Calculated properties

formula  case  method  remark  result
interstitial O near the interface of amorphous HfO2 on amorphous SiO2  1.0 Å into the amorphous HfO2 from interface 2, bonded to 2 Hf + 1 O at charge +2, bonded to 2 Hf + 1 Si at charge -2  HSE06  one site in one model; the defect moves or rebonds away from this site; this method missed its lab check  transition level above valence band of amorphous HfO2 (+2/0) 1.07 eV; transition level below conduction band of amorphous HfO2 (+2/0) 4.48 eV; transition level above valence band of amorphous SiO2 (+2/0) 1.55 eV; transition level below conduction band of amorphous SiO2 (+2/0) 5.92 eV
interstitial H near the interface of amorphous HfO2 on amorphous Al2O3  2.7 Å into the amorphous HfO2 from interface 1, bonded to 1 O at charge +1, bonded to 2 Hf at charge -1  HSE06  one site in one model; a metastable level; the H stays a proton, with its electrons on the stack's own atoms; this method missed its lab check  transition level above valence band of amorphous HfO2 (0/-1) 2.23 eV; transition level below conduction band of amorphous HfO2 (0/-1) 3.32 eV; transition level above valence band of amorphous Al2O3 (0/-1) 2.40 eV; transition level below conduction band of amorphous Al2O3 (0/-1) 3.04 eV
an As vacancy near the interface of HfO2 on In-terminated InAs(001)  5.0 Å into the InAs from interface 1, the upper cation-terminated (001) face of InAs against HfO2, at a site bonded to 4 In  HSE06  one site in one model; one charge is only metastable; this method missed its lab check  transition level above valence band of amorphous HfO2 (+2/+1) 2.24 eV; transition level below conduction band of amorphous HfO2 (+2/+1) 3.31 eV; transition level above valence band of InAs (+1/0) 0.81 eV; transition level below conduction band of InAs (+1/0) -0.57 eV; transition level above valence band of amorphous HfO2 (+1/0) 3.33 eV; transition level below conduction band of amorphous HfO2 (+1/0) 2.22 eV
Ga_As centre near the interface of HfO2-capped GaAs(110)  IF 1, upper (110) GaAs face against HfO2, depth 7.3 Å in GaAs, NN: 4 Ga  HSE06  one site in one model; this method missed its lab check  transition level above valence band of amorphous HfO2 (0/-1) 3.77 eV; transition level below conduction band of amorphous HfO2 (0/-1) 1.78 eV; transition level above valence band of GaAs (-1/-2) 0.67 eV; transition level below conduction band of GaAs (-1/-2) 0.58 eV; transition level above valence band of amorphous HfO2 (-1/-2) 4.07 eV; transition level below conduction band of amorphous HfO2 (-1/-2) 1.49 eV